First-principles data

At the PET-OMat-S+D3(BJ) (machine-learned potential) level, a sheet of Sn3S2Se4 (R3) (1 layer) shows an energy of cleavage of 0.34 J m⁻².
At the r2SCAN meta-GGA level, the cubic CaF₂(111) surface (15.6 Å film) shows an electron affinity of 0.85 eV.
At the GGA-PBEsol level, TaNb₅Fe₇ (R3m, rhombohedral) shows a calculated bandgap energy of 0.00 eV.
At the GGA-PBE level, the Co₂NiAl(100) surface (I4/mmm, tetragonal) (5.3 Å film) shows an E_vac − EF of 4.53 eV.